First-principles data

Q: What does DFT-HSE06 give for CdZn4Se5 (R3m) (-1.5% biaxial strain in the (0001) plane)?
A: The unit cell dimension a is 4.025 angstrom, the lattice constant c is 50.84 angstrom, the crystal density is 5.370 g/cm³, the mean nearest-neighbour distance is 2.475 angstrom, the minimum distance from Cd to its nearest neighbors is 2.587 angstrom and the first-shell Cd bond distance (max.) is 2.639 angstrom.

Task: estimate the DFT-r2SCAN result for cubic HfTaNbIr (F-43m, #216).
Answer: unit cell dimension a 6.511 angstrom, crystal density 15.51 g/cm³ and mean nearest-neighbour distance 2.819 angstrom

Q: What does DFT-r2SCAN give for rhombohedral Ba2AuP (R3m, #160)?
A: The unit cell dimension a is 4.632 angstrom, the lattice constant c is 23.81 angstrom, the crystal density is 5.659 g/cm³ and the mean nearest-neighbour distance is 3.252 angstrom.

Task: estimate the DFT-PBEsol result for rhombohedral CdSbAs (R3m, #160).
Answer: unit cell dimension a 3.842 angstrom, lattice constant c 17.04 angstrom, crystal density 7.070 g/cm³, mean nearest-neighbour distance 2.806 angstrom and mean Cd–neighbor distance (6 nearest neighbors) 2.991 angstrom